formula & system & functional & remark & result \\
\hline
amorphous SiO2 with 4.1 OH per nm² & reaction OH* + EtSH → SEt* + H2O (surface group's replacement), 1.45 nm² cell & r2SCAN+rVV10 & one patch of a glass that a learned potential made & ΔE_ZPE of the intrinsic activation barrier (adsorbed state → TS) -0.07 eV; difference in zero-point energy between the transition state and the separated reactants -0.03 eV; ΔZPE_ads before reaction 0.04 eV; ZPE correction to the reaction energy, separated reactants → separated products -0.02 eV \\
Si(111) with a monolayer of H (one on each outermost Si atom) & etch step (*Si)3Si• + CF3I(g) → (*Si)3SiI + CF3(g) (the dangling bond taking I from CF3I), 1.15 nm² slab model & r2SCAN+rVV10 & - & vibrational zero-point correction to ΔE‡ with respect to the pre-reaction adsorption complex -0.02 eV; zero-point correction to the barrier measured from the separated reactants -0.02 eV; ZPE correction to E_ads (before reaction) 0 eV; ZPE correction to the reaction energy (separated reactants → separated products) -0.02 eV \\